{"compound": "MgPdP", "space_group": "P-62m, #189", "system": "species: O2", "method": "r2SCAN", "energy liberated on incorporation of O2 [eV per molecule]": 9.74, "first-step gravimetric O2 capacity [%]": 7.4}
{"compound": "Ba3Ca2Au2Te2", "space_group": "R-3m", "system": "species: O2", "method": "r2SCAN+rVV10", "energy liberated on incorporation of O2 [eV per molecule]": 12.86, "first-step gravimetric O2 capacity [%]": 0.7}
{"compound": "SrPd2Si2", "space_group": "I4/mmm", "system": "species: O2", "method": "r2SCAN", "energy liberated on incorporation of O2 [eV per molecule]": 9.83, "first-step gravimetric O2 capacity [%]": 7.2}
{"compound": "YNi4In", "space_group": "F-43m, #216", "system": "species: O2", "method": "r2SCAN", "energy liberated on incorporation of O2 [eV per molecule]": 10.70, "first-step gravimetric O2 capacity [%]": 2.2}
{"compound": "CaSiB", "space_group": "P-6m2, #187", "system": "species: O2", "method": "r2SCAN", "energy liberated on incorporation of O2 [eV per molecule]": 10.59, "first-step gravimetric O2 capacity [%]": 3.0}
{"compound": "CaN8", "space_group": "Im-3m, #229", "system": "species: O2", "method": "r2SCAN", "energy liberated on incorporation of O2 [eV per molecule]": 8.99, "first-step gravimetric O2 capacity [%]": 10.5}
{"compound": "ThPtAl", "space_group": "P-62m, #189", "system": "species: O2", "method": "r2SCAN", "energy liberated on incorporation of O2 [eV per molecule]": 11.88, "first-step gravimetric O2 capacity [%]": 1.8}
{"compound": "half-Heusler MgPtSn", "system": "species: O2", "method": "r2SCAN", "energy liberated on incorporation of O2 [eV per molecule]": 9.93, "first-step gravimetric O2 capacity [%]": 4.7}
{"compound": "Y2Sc2Pb2C", "space_group": "I4/mmm", "system": "species: O2", "method": "r2SCAN", "energy liberated on incorporation of O2 [eV per molecule]": 10.91, "first-step gravimetric O2 capacity [%]": 6.9}
{"compound": "Mg3In", "space_group": "I4/mmm, #139", "system": "species: O2", "method": "r2SCAN", "energy liberated on incorporation of O2 [eV per molecule]": 11.77, "first-step gravimetric O2 capacity [%]": 4.3}